Computed values

With GGA-PBEsol, we obtain for a neutral Ti vacancy (V_{Ti}) (site 3 of 5) in ordered Zr0.25Ti1.75C [Pm, No. 6] (36-atom cell, from the pure elements) a formation enthalpy of 4.78 eV.

Calculations on the (001) surface of pyrite-type PbO2 [Pa-3] (10.8 Å film) with MACE-MPA-0 (machine-learned potential) yield an E_surf of 0.78 J/m^2.

With r²SCAN, we obtain for ordered In0.1Ga0.7Al0.2As0.2Sb0.8 [Pm, No. 6] an average bond length from In to its 4 closest atoms of 2.770 Å and an average bond length from Ga to its 4 closest atoms of 2.636 Å.

Calculations on BaBF5(100) surface [Pmn21, No. 31] (7.4 Å film) with PET-MAD-S 1.6 (machine-learned potential) yield an E_surf of 0.51 J/m^2.